{"compound": "H5 In1 K2", "space_group": "P4/mmm", "method": "PBEsol", "remark": "without LO-TO splitting", "highest phonon wavenumber at q = 0 (without LO–TO splitting) [1/cm]": 1437}
{"compound": "Pd2 Zn1 Zr1", "space_group": "P6_3/mmc", "system": "at the lattice parameters of MgZrPd2", "method": "vdW-DF-cx", "density of electronic states g(E) within roughly 0.2 eV on either side of the Fermi level [states/eV per atom]": 0.593}
{"compound": "Au1 Pd1 S4 V2", "space_group": "P312", "method": "HSE06", "calculated energy gap [eV]": 0.00}
{"compound": "Ca1 F6 Ni1", "space_group": "R-3", "method": "M06-2X", "calculated energy gap [eV]": 8.37}